Computed values

Sr2RuH6 [Fm-3m, #225] by DFT-r2SCAN → maximum phonon frequency 1786 1/cm, centroid of the phonon DOS 745 1/cm, ΘD from the first moment of the phonon DOS 1429 K, width of the largest phonon bandgap 585 1/cm, zero-point vibrational energy (ZPVE) 138.6 meV per atom, constant-volume specific heat capacity at 298 K 0.392 J/g·K
BaAgB9O15 [R3c, #161] by DFT-r2SCAN → maximum phonon frequency 1528 1/cm, centroid of the phonon DOS 654 1/cm, ΘD from the first moment of the phonon DOS 1254 K, width of the largest phonon bandgap 147 1/cm, zero-point vibrational energy (ZPVE) 121.6 meV per atom, constant-volume specific heat capacity at 298 K 0.583 J/g·K
Se2S [P1, #1] by r²SCAN+rVV10 → maximum phonon frequency 366 1/cm, highest zone-center longitudinal optical phonon frequency 363 1/cm
Ag3IrF8 [C2, #5] by DFT-r2SCAN (remark: has imaginary modes; may be too low, without LO-TO splitting) → maximum phonon frequency 588 1/cm